Computed values

1. PtAuSn8 in #21: SevenNet-0 (machine-learned potential) average volume per atom 25.6 Å³/atom